Formula; Symmetry; System; Method; Remark; Result
orthorhombic TiSi (210) surface; No. 62; outer planes as cut: Ti2/Ti2/Si2/Si2 at depths of 0.0/0.5/0.6/2.3 Å, axes: 6.5 × 3.6 × 5.0 Å; optB88-vdW//rev-vdW-DF2; not checked against measurements; E_surf (at mid-range chemical potentials) 3.06 J/m2
unsupported 8-cation-layer (101) slab cleaved from ferroelectric o-ZrO2 (Pca21); -; P ∥ c, F⁻(ads) on the P+ face and H⁺(ads) on the P− face, 1 of each per 37 Å² cell; LDA on r2SCAN+rVV10 geometries; not checked against measurements; "E_surf (mean of both faces, relative to the crystal and free HF at 0 K) 1.22 J/m2; energy above the monoclinic bulk (space group P21/c), with HF referenced to the free molecule at 0 K 393.8 meV per cation; bulk energy of the parent phase with respect to monoclinic P21/c bulk 40.1 meV per cation; reaction energy relative to the bare film per pair of charges added to the surfaces, with uptake of HF (negative if favorable) -3.703 eV"
cubic NiAl (201) surface; No. 221; unreconstructed stepped surface with Al-terminated (100) terraces, edge termination ranked second in stability by PBEsol at midpoint chemical potentials, minimum coordination number 6 (on Al), Al-enriched by 0.5 atoms per period vs. bulk and terraces; r2SCAN+rVV10 on rescaled PBEsol geometries; not checked against measurements; E_surf (chemical potentials midway between the pure elements' limits) 2.75 J/m2
free-standing fluorite (Fm-3m) CeO2(110) slab with 8 cation layers; -; 42 Å² surface cell with 2 O chemisorbed on each side of the slab in a peroxide configuration; LDA on r2SCAN+rVV10 geometries; not checked against measurements; "E_surf (mean of both faces, relative to the crystal and free O2 at 0 K) 1.24 J/m2; energy relative to the bulk cubic (fluorite, Fm-3m) phase and free O2 at 0 K 403.5 meV per cation; energy change on O2 uptake by the bare film to form peroxide, per oxygen atom added (negative if favored) -0.129 eV; magnitude of the vacuum potential step across the slab 0.00 eV"
unsupported 6-cation-layer (100) slab cleaved from ferroelectric o-Hf0.5Zr0.5O2 (Pca21); -; P ∥ c, alternating Hf/Zr planes, 2 HCl(ads)/26 Å² on each face; one-shot HSE06 on r2SCAN+rVV10 orbitals and geometries; not checked against measurements; "E_surf (mean of both faces, relative to the crystal and free HCl at 0 K) 0.04 J/m2; energy above the monoclinic bulk (space group P21/c), with HCl referenced to the free molecule at 0 K 76.5 meV per cation; bulk energy of the parent phase with respect to monoclinic P21/c bulk 66.1 meV per cation; energy of adsorption on the initially bare film, per HCl (negative when energetically favoured) -1.124 eV"
unsupported 6-cation-layer (100) slab cleaved from ferroelectric o-HfO2 (Pca21); -; polar axis along c, 3 H2O adsorbed on each surface per 25 Å² cell; HSE06 on r2SCAN+rVV10 geometries; the same calculation in r2SCAN+rVV10 missed its lab check; "E_surf (mean of both faces, relative to the crystal and free H2O at 0 K) -0.34 J/m2; energy of adsorption on the initially bare film, per H2O (negative when energetically favoured) -0.977 eV"
freestanding (0001)-oriented α-Al2O3 (corundum structure, R-3c) film 8 cation layers thick; -; hkl for a 4.8 × 4.8 × 13.0 Å cell, adsorbate-free, in-plane cell optimized, areas quoted as cleaved; PBEsol on r2SCAN+rVV10 geometries; not checked against measurements; "E_surf (mean of both faces) 1.77 J/m2; energy relative to the bulk α (corundum, R-3c) phase 270.0 meV per cation; magnitude of the vacuum potential step across the slab 0.00 eV"
Al3Ta; I4/mmm; (110) surface, outer planes as cut: Al2/AlTa/Al2/AlTa at depths of 0.0/1.4/2.7/4.1 Å, axes: 3.8 × 3.8 × 8.6 Å; RPBE//rev-vdW-DF2; not checked against measurements; E_surf (at mid-range chemical potentials) 1.13 J/m2
C2/m β-Ga2O3 as a free-standing (010) film of 9 cation layers; -; indices in the a, b, c = 12.2, 3.0, 5.8 Å setting, adsorbate-free; LDA on r2SCAN+rVV10 geometries; not checked against measurements; "E_surf (mean of both faces) 1.70 J/m2; energy relative to the bulk β (C2/m) phase 408.1 meV per cation; magnitude of the vacuum potential step across the slab 0.00 eV"
unsupported AlN(110) film (NaCl structure, Fm-3m, 9 cation layers); -; nothing adsorbed on either face; r2SCAN on r2SCAN+rVV10 geometries; not checked against measurements; "E_surf (mean of both faces) 3.55 J/m2; E_rel (ref. bulk WZ, P63mc) 896.9 meV per cation; energy of the crystal that it was cut from relative to the bulk wurtzite (P63mc) phase 331.0 meV per cation; magnitude of the vacuum potential step across the slab 0.02 eV"
orthorhombic HfSi (210) surface; No. 62; outer planes as cut: Si2/Hf2/Hf2/Si2 at depths of 0.0/0.2/0.7/0.8 Å, axes: 6.9 × 3.8 × 5.2 Å; rev-vdW-DF2; not checked against measurements; E_surf 1.74 J/m2
orthorhombic PtSi (010) surface; No. 62; axes: 5.7 × 3.6 × 6.0 Å; optB88-vdW//rev-vdW-DF2; not checked against measurements; E_surf 1.52 J/m2